Simulation summary

compound	symmetry	case	theory	remark	result
monoclinic HfO2	P21/c, monoclinic	Ba–S defect pair (BaHf–SO), charge +1, spin 1/2, on the O site with 3 Hf at a mean 2.08 Å, about C1 symmetry, nucleus: O with 1 S at 1.66 Å, 2 Hf at 2.19 to 2.27 Å and 1 Ba at 2.59 Å, 1.66 Å from the atom with the most spin	HSE06	this charge is never the stable one	isotropic ¹⁷O hyperfine coupling a -22.2 MHz; axial ¹⁷O hyperfine coupling b (A∥ = a + 2b) -21.5 MHz; quadrupole coupling eQVzz/h of ¹⁷O -7.88 MHz; field-gradient asymmetry η 0.26; net spin on the atom (in its Voronoi cell) 0.119 electrons; net s spin on the atom (in its PAW sphere) 0.003 electrons
hexagonal TaN	P-62m, hexagonal	Ru impurity, element-rich limits at μi = μi(pure element) or where a vacancy formation energy reaches zero, other compounds neglected	RPBE on r2SCAN geometries	not checked against measurements; may not be converged with the cell's size; this route is in doubt	equilibrium activation energy of diffusion as an interstitial, from its most stable site (Ta-rich) 6.64 eV; equilibrium activation energy of diffusion as an interstitial, from its most stable site (N-rich) 8.60 eV
amorphous In-Zn oxide (In:Zn = 1:5)	-	Zn atom (bonded to 4 O; 2.87 Å from the defect) at interstitial H (charge -1; as H on metal; nearest metals In at 1.8 Å, Zn at 1.8 Å, Zn at 2.8 Å, Zn at 2.9 Å and Zn at 3.0 Å)	r2SCAN	such values missed their lab check; a learned potential made the glass; usually not the lowest form at this charge; the sign means little, as η is near 1	quadrupole coupling C_Q of ⁶⁷Zn 15.7 MHz; field-gradient asymmetry η 0.98
amorphous In-Ga-Zn oxide (In:Ga:Zn = 2:1:2)	-	Zn atom (neighbours O at 1.84, 1.89 and 1.98 Å; nearest metal In at 3.09 Å; 2.76 Å from the defect) at an O vacancy (charge +2; the missing O was bonded to 2 In and 1 Zn; nearest metals In at 2.3 Å, Zn at 2.6 Å, Zn at 2.8 Å, In at 2.9 Å and Zn at 3.2 Å)	LAK on r2SCAN geometries	such values missed their lab check; a learned potential made the glass	quadrupole coupling C_Q of ⁶⁷Zn 48.8 MHz; field-gradient asymmetry η 0.63
zinc-blende SiC	-	Sn substituting for C (SnC), 1 × 10^20 defects per cm^3, each with charge +2 and 2 unpaired electrons, no phonon scattering by free carriers	PBEsol (partly with r2SCAN force constants) + T-matrix and Boltzmann transport	the same calculation in r2SCAN missed its lab check on dopants that give free carriers; the defect's scattering is probably a little low; leaves out scattering by the defect's spin or reorientation; rough, as its electronic state depends on the k-points	mean phonon-defect scattering rate from the force-constant change alone (2 THz) 0.66 ns⁻¹; mean phonon-defect scattering rate from the force-constant change alone (3 THz) 4.0 ns⁻¹; mean phonon-defect scattering rate from the force-constant change alone (4 THz) 18 ns⁻¹; mean phonon-defect scattering rate from the force-constant change alone (6 THz) 300 ns⁻¹; mean phonon-defect scattering rate from the force-constant change alone (8 THz) 220 ns⁻¹; mean phonon-defect scattering rate from the force-constant change alone (12 THz) 130 ns⁻¹
the reaction Ru(C2H5)Cp(CO)2* → Ru(C2H5)(CO)2* + (Cp)* on Ru(10-11)	-	-	rev-vdW-DF2	DFT didn't follow the whole path	Ru-C distance in the transition state (breaking bond) 2.17 Å; magnitude of the transition state's imaginary frequency (rigid slab) 76 cm-1; net Bader charge on the adsorbate in the transition state -1.42 e; zero-point correction to the forward barrier -0.06 eV
O3 adsorbed on bare amorphous Al2O3	-	coverage 0.90 per nm², intact	rev-vdW-DF2//r2SCAN+rVV10	not checked against measurements; one small patch, and a learned potential made the glass	adsorption energy (negative if bound) -1.05 eV
amorphous Ti72Si18O10	-	melt-quenched	PBEsol	a learned potential made the glass	shortest distance from O to the nearest O 2.35 Å; shortest distance from O to the nearest Si 2.82 Å; shortest distance from O to the nearest Ti 1.92 Å; shortest distance from Si to the nearest Si 2.45 Å; shortest distance from Si to the nearest Ti 2.43 Å; shortest distance from Ti to the nearest Ti 2.23 Å
C-type Y2O3	-	Ca–Zr defect pair (CaY–ZrY), ground-state configuration in each charge state	HSEsol	not checked against measurements	relaxation volume (charge 0) -5.1 Å³; slope of the formation energy with tensile biaxial strain in the (001) plane (charge 0, minimum over orientations) 43 meV/%; slope of the formation energy with tensile biaxial strain in the (001) plane (charge 0, maximum over orientations) 57 meV/%; slope of the formation energy with tensile strain under uniaxial stress along [110] (charge 0, minimum over orientations) 2 meV/%; slope of the formation energy with tensile strain under uniaxial stress along [110] (charge 0, maximum over orientations) 37 meV/%
t-ZrO2:Tm (P42/nmc) with 6.25% Tm on the cation sublattice and 1.56% charge-compensating V_O on the O sublattice	-	relaxed lattice parameters and positions (zero stress), one Zr30Tm2O63 SQS, no configurational averaging	PBEsol	not checked against measurements	shortest edge of the pseudocubic cell 5.081 Å; middle edge of the pseudocubic cell 5.087 Å; longest edge of the pseudocubic cell 5.157 Å
GaN(0001) with θ(OH) = 0.75 and θ(H2O) = 0.25 per top-layer Ga atom	-	reaction O-H* + ZnEt2 → O-ZnEt* + C2H6 (first ligand exchange), A = 1.05 nm² per surface cell	ωB97M-V//r2SCAN+rVV10	r2SCAN+rVV10 missed its lab check on barriers; a higher saddle may lie on the way; other bonds change too; the polar slab has an unscreened field; the saddle covers only a later part of the step; the saddle covers only part of the step	reverse barrier (from the adsorbed products) 0.22 eV
rutile GeO2	-	Rh substituting for Ge (RhGe), Δμi = 0 for all elements, relative to the elemental phases	rev-vdW-DF2 with HSE06 band edges	not checked against measurements	formation energy with Fermi level in mid gap 3.12 eV; most stable charge with Fermi level in mid gap 0.00 e
wurtzite Zn0.67Mg0.33O(0001) film sandwiched between two Rh(111) electrodes under short-circuit boundary conditions	-	single-domain ordered-alloy slab with 8 cation planes, minority cations forming zigzag chains, fcc rhodium strained to fit the slab, atomically abrupt interfaces	r2SCAN+rVV10	not checked against measurements; a band edge is near the Fermi level in r2SCAN+rVV10, so carriers may spill into the film	out-of-plane electric field in the film (negative if it opposes the polarization) 3.1 MV/cm
cyclo[CH(O)CHCHCHCHCH]_ads → cyclo[CCHCH(O)CHCHCH]_ads + H_ads at the tungsten (110) surface	-	-	optB88-vdW//rev-vdW-DF2	not checked against measurements	reaction energy (each species adsorbed separately) -0.44 eV
amorphous InGaZnO4 (cooled at 270 K/ps)	-	O atom (neighbours Ga at 1.85 Å (which has 4 O), Ga at 1.95 Å (5 O), Zn at 2.10 Å (4 O), In at 2.24 Å (5 O); 2.92 Å from the defect) at an O vacancy (charge +2; the missing O was bonded to 2 In and 1 Ga; nearest metals In at 2.6 Å, In at 2.6 Å, Zn at 2.8 Å, In at 2.9 Å and Ga at 3.1 Å)	r2SCAN with half a core hole	such values missed their lab check; a learned potential made the glass	shift of the onset of the O K-edge absorption (relative to the same atom without the defect) 0.42 eV; shift of the centroid of the O K-edge absorption (relative to the same atom without the defect) 0.48 eV
adsorbed Al(CH3)2Cl2 on Al-terminated Ni2Al3(10-11)	-	-	rev-vdW-DF2	this method missed its lab check	formation energy (against Al(s), CH4(g), HCl(g) and H2(g)) -3.31 eV